formula; symmetry; system; theory; length of lattice vector a [Å]; cell parameter along the c axis [Å]; density ρ [g/cm³]; mean distance to the closest neighbouring atom [Å]; shortest Pb nearest-neighbour distance [Å]; maximum distance from Pb to its first-shell neighbors [Å]
Pb4SnSe3Te2; I4mm, no. 107; (001) plane strained biaxially by -1%; HSE06; 4.408; 31.64; 7.777; 2.998; 2.951; 3.545